Simulation summary

crystal & space group & case & theory & remark & result \\
\hline
WPt$_9$In$_2$ & P4/mmm, no. 123 & substitutional cobalt on the platinum site (site 3 of 4), 1 of 18 replaced & PBEsol+DMFT & - & maximum dynamically screened moment of a d shell in the paramagnetic state 1.411 Bohr magnetons; largest instantaneous d-shell magnetic moment 1.770 Bohr magnetons \\
CoCu$_3$Al$_4$ (110) surface & P4/mmm, no. 123 & film 4.1 angstroms in thickness & PBEsol+DMFT & - & maximum dynamically screened moment of a d shell in the paramagnetic state 0.640 Bohr magnetons; largest instantaneous d-shell magnetic moment 1.440 Bohr magnetons; m*/m$_{band}$ 1.759 \\
spinel HgCr$_2$O$_4$ & - & substitutional zinc on the mercury site, 1 of 4 replaced & PBEsol+DMFT & - & maximum dynamically screened moment of a d shell in the paramagnetic state 2.935 Bohr magnetons; largest instantaneous d-shell magnetic moment 3.068 Bohr magnetons \\
CrPt3 & I4/mmm & - & PBEsol+DMFT & - & maximum dynamically screened moment of a d shell in the paramagnetic state 3.126 Bohr magnetons; largest instantaneous d-shell magnetic moment 3.486 Bohr magnetons \\
Mn$_2$Pd$_6$Ag (001) surface & C2/m, no. 12 & film 7.8 angstroms in thickness & PBEsol+DMFT & not the ground state & maximum dynamically screened moment of a d shell in the paramagnetic state 4.180 Bohr magnetons; largest instantaneous d-shell magnetic moment 4.247 Bohr magnetons \\
FePd$_9$Ag$_2$ & P4/mmm, no. 123 & neutral iron-on-silver antisite defect, 24 atoms per supercell & PBEsol+DMFT & - & maximum dynamically screened moment of a d shell in the paramagnetic state 3.056 Bohr magnetons; largest instantaneous d-shell magnetic moment 3.155 Bohr magnetons \\
D03 Fe$_3$Ga & Fm$\bar{3}$m, no. 225 & substitutional magnesium on the iron site (next to 8 Fe), 1 of 24 replaced & PBEsol+DMFT & - & maximum dynamically screened moment of a d shell in the paramagnetic state 2.388 Bohr magnetons; largest instantaneous d-shell magnetic moment 2.652 Bohr magnetons \\
Sc$_2$CoGa & Fm$\bar{3}$m, no. 225 & neutral scandium-on-gallium antisite defect, 32 atoms per supercell & PBEsol+DMFT & not the ground state & maximum dynamically screened moment of a d shell in the paramagnetic state 0.687 Bohr magnetons; largest instantaneous d-shell magnetic moment 1.565 Bohr magnetons \\
ScRh$_4$ & I4/m, no. 87 & - & PBEsol+DMFT & - & maximum dynamically screened moment of a d shell in the paramagnetic state 0.108 Bohr magnetons; largest instantaneous d-shell magnetic moment 1.267 Bohr magnetons; m*/m$_{band}$ 1.197 \\
PdNi2 & P-3m1 & (0001) surface, 12.4 Å film & PBEsol+DMFT & - & maximum dynamically screened moment of a d shell in the paramagnetic state 0.598 Bohr magnetons; largest instantaneous d-shell magnetic moment 1.058 Bohr magnetons; m*/m$_{band}$ 2.876 \\
Hf$_2$Ni$_2$Au & P4/mbm, no. 127 & - & PBEsol+DMFT & - & maximum dynamically screened moment of a d shell in the paramagnetic state 0.039 Bohr magnetons; largest instantaneous d-shell magnetic moment 1.028 Bohr magnetons; m*/m$_{band}$ 1.073 \\
Ba$_2$CuGe$_2$O$_7$ & P$\bar{4}$2$_1$m, no. 113 & substitutional nitrogen on the oxygen site (next to 2 Ge), 1 of 28 replaced & PBEsol+DMFT & doubtful: the run may have ended in a false, metastable or unconverged electronic or spin state & maximum dynamically screened moment of a d shell in the paramagnetic state 0.951 Bohr magnetons; largest instantaneous d-shell magnetic moment 0.983 Bohr magnetons \\
D019 Mn3Ga & P63/mmc & - & PBEsol+DMFT & not the ground state & maximum dynamically screened moment of a d shell in the paramagnetic state 3.275 Bohr magnetons; largest instantaneous d-shell magnetic moment 3.501 Bohr magnetons \\
BaMnIrAs$_2$ (100) surface & I$\bar{4}$m2, no. 119 & film 7.9 angstroms in thickness & PBEsol+DMFT & not the ground state & maximum dynamically screened moment of a d shell in the paramagnetic state 3.592 Bohr magnetons; largest instantaneous d-shell magnetic moment 3.726 Bohr magnetons \\
CrIrGa2 & Fm-3m & Si substituting for Ga, 1 in 16 & PBEsol+DMFT & - & maximum dynamically screened moment of a d shell in the paramagnetic state 3.142 Bohr magnetons; largest instantaneous d-shell magnetic moment 3.445 Bohr magnetons \\
GdRuO$_4$ & P2$_1$/c, no. 14 & - & PBEsol+DMFT & not the ground state & maximum dynamically screened moment of a d shell in the paramagnetic state 1.330 Bohr magnetons; largest instantaneous d-shell magnetic moment 2.068 Bohr magnetons \\
Pt$_6$Ni$_5$Si (010) surface & Cmmm, no. 65 & film 11.5 angstroms in thickness & PBEsol+DMFT & - & maximum dynamically screened moment of a d shell in the paramagnetic state 0.737 Bohr magnetons; largest instantaneous d-shell magnetic moment 1.067 Bohr magnetons; m*/m$_{band}$ 2.167 \\
InFeF$_3$ & Pm$\bar{3}$m, no. 221 & substitutional mercury on the indium site, 1 of 8 replaced & PBEsol+DMFT & - & maximum dynamically screened moment of a d shell in the paramagnetic state 3.912 Bohr magnetons; largest instantaneous d-shell magnetic moment 3.923 Bohr magnetons \\
RuCo$_2$Pt$_2$Al$_5$ & Amm2, no. 38 & - & PBEsol+DMFT & - & maximum dynamically screened moment of a d shell in the paramagnetic state 0.233 Bohr magnetons; largest instantaneous d-shell magnetic moment 1.354 Bohr magnetons; m*/m$_{band}$ 1.312 \\
PrMnGe (100) surface & P4/nmm, no. 129 & film 4.0 angstroms in thickness & PBEsol+DMFT & - & maximum dynamically screened moment of a d shell in the paramagnetic state 3.053 Bohr magnetons; largest instantaneous d-shell magnetic moment 3.323 Bohr magnetons \\
alpha-V$_2$O$_5$ & - & substitutional hydrogen on the oxygen site (1-fold site), H doping level: 5% & PBEsol+DMFT & - & maximum dynamically screened moment of a d shell in the paramagnetic state 0.689 Bohr magnetons; largest instantaneous d-shell magnetic moment 1.598 Bohr magnetons \\
Zr$_2$PdSi$_2$ & P4/mbm, no. 127 & neutral palladium-on-zirconium antisite defect, 40 atoms per supercell & PBEsol+DMFT & - & maximum dynamically screened moment of a d shell in the paramagnetic state 0.026 Bohr magnetons; largest instantaneous d-shell magnetic moment 0.800 Bohr magnetons \\
CoCuAl$_6$ & Pmmm, no. 47 & neutral cobalt vacancy, 32 atoms per supercell & PBEsol+DMFT & - & maximum dynamically screened moment of a d shell in the paramagnetic state 0.190 Bohr magnetons; largest instantaneous d-shell magnetic moment 1.334 Bohr magnetons \\
PdNiSn & P2$_1$/m, no. 11 & - & PBEsol+DMFT & - & maximum dynamically screened moment of a d shell in the paramagnetic state 0.056 Bohr magnetons; largest instantaneous d-shell magnetic moment 0.965 Bohr magnetons; m*/m$_{band}$ 1.290 \\